ωB97M-V/C-PCM//B3LYP-D4 gives the aqueous oxidation of the Ge-Ge bond of Ge(OGeH3)3-GeH3 (a cluster model of germanium under its native oxide) by HO2⁻ (3 further explicit waters, etchant at 1 mol/L, multistep oxidation) (remark: this method missed its lab check; probably too high, as this functional overestimates saddles with a long O-O bond) a relative Gibbs energy of TS2 at 25 °C (forming Ge–O, breaking Ge–Ge and O–O, separated reactants = 0) of 65.4 kJ mol⁻¹. ωB97M-V/C-PCM//B3LYP-D4 predicts that the reaction of H3PO4 with Hf(OH)3–OHf(OH)3 (model compound for HfO2) that cleaves the Hf–O linkage in aqueous solution (2 additional explicit H₂O, etchant at 1 mol L⁻¹, path starting with binding of the new group at the metal center) (remark: this method missed its lab check; in ωB97M-V/SMD it lies below a neighboring minimum, so is no barrier from that side; includes the metal's uptake of water; the metal may hold too few waters; forms with a further bridge, which can be much lower, were left out) has a Gibbs free energy of the second transition state (H transfer) relative to the separated reactants at 25 °C of -89.3 kJ mol⁻¹ and a ΔG(TS4) vs. separated reactants (Hf-O formation, 25 °C) of -164.5 kJ mol⁻¹. ωB97M-V/C-PCM//B3LYP-D4 predicts that the aqueous reaction of H3PO4 with the In-silicate model cluster [In(OH)3-OSi(OH)3]⁻ to break the In-O bond (3 additional explicit H₂O, etchant at 1 mol L⁻¹, path starting with binding of the new group at the metal center) (remark: this method missed its lab check; in ωB97M-V/SMD it lies below a neighboring minimum, so is no barrier from that side; includes the metal's uptake of water; the metal may hold too few waters; forms with a further bridge, which can be much lower, were left out) has a Gibbs free energy of the second transition state (H transfer) relative to the separated reactants at 25 °C of -74.1 kJ mol⁻¹. ωB97M-V/SMD//B3LYP-D4 gives aqueous-phase scission of the silicon–germanium bond in SiH2(GeH3)-GeH3 (a molecular model for SiGe) by the F⁻ ion (associative pathway, 4 additional explicit waters, etchant concentration 1 mol/L) (remark: this method missed its lab check; no saddle was found, so a constrained structure stands in for it) a Gibbs free energy change ΔG on going from the separated reactants to the second TS (Si–Ge scission) at 25 °C of 65.0 kJ mol⁻¹ and a TS3 free energy referenced to the free reactants (Si-O bond making, 25 °C) of 66.4 kJ mol⁻¹. ωB97M-V/C-PCM//B3LYP-D4 gives the aqueous cleavage of the Ge-Ge bond of GeH(GeH3)2-GeH3 (a cluster model of germanium) by HF with H3O⁺ (cluster + 3 explicit waters, 1 mol dm⁻³ etchant as a preassociated complex, dissociative) (remark: this method missed its lab check; no saddle was found, so a constrained structure stands in for it) a Gibbs energy change from the separated reactants to transition state 2 (formation of the Ge–F bond accompanied by hydrogen transfer) at 25 °C of 142.8 kJ mol⁻¹. r²SCAN-D4/SMD//B3LYP-D4 gives the aqueous cleavage of the Si-N bond of Si(NH2)2(OH)-N(SiH3)2 (a cluster model of silicon nitride) by HF with HCl (3 further explicit waters, etchant at 1 mol/L, its parts already together, associative path) (remark: this method missed its lab check; in ωB97M-V/SMD it lies below a neighboring minimum, so is no barrier from that side) a Gibbs free energy of the second transition state (H transfer) relative to the separated reactants at 25 °C of -50.6 kJ mol⁻¹ and a relative Gibbs energy of TS4 (hydrogen transfer, 25 °C, separated reactants taken as zero) of -79.7 kJ mol⁻¹. PBE0-D3(BJ)/SMD//B3LYP-D4 gives the Zr-O bond-breaking step in the wet etch of ZrF3-OSi(OH)3 (cluster model of Zr silicate) by aqueous HF with H3O⁺ (reactants plus 3 explicit H2O, preformed etchant complex conc. 1 M, incoming group attaches to the metal first) (remark: this method missed its lab check; in ωB97M-V/SMD it lies below a neighboring minimum, so is no barrier from that side; includes the metal's uptake of water; the metal may hold too few waters; forms with a further bridge, which can be much lower, were left out) a Gibbs free energy of the second transition state (H transfer) relative to the separated reactants at 25 °C of -3.3 kJ mol⁻¹. LC-ωPBE-D3(BJ)/SMD//B3LYP-D4 gives the reaction of HF with Si(OH)2F–OSi(OH)3 (model compound for SiO2) that cleaves the Si–O linkage in aqueous solution (cluster-continuum, 1 added explicit waters, etchant at 1 M, addition–elimination via an adduct) (remark: this method missed its lab check; in ωB97M-V/SMD it lies below a neighboring minimum, so is no barrier from that side) a Gibbs free energy of the second transition state (H transfer) relative to the separated reactants at 25 °C of 28.3 kJ mol⁻¹.